Calculated properties

Formula, Space group, System, Theory, CQ(⁶⁹Ga) [MHz], ∫(ρ↑ − ρ↓) dV over the atom's Voronoi cell [electrons]
wurtzite GaN, "P6₃mc, #186", "palladium incorporated on the gallium sublattice (Pd_Ga), charge +1, spin 1, about C3v symmetry, nucleus: Ga with 4 N at 1.93 to 1.94 Å, 3.24 Å from the atom with the most spin, mean of 6 alike", DD-PBE0 on HSE06 geometries, 7.73, 0.006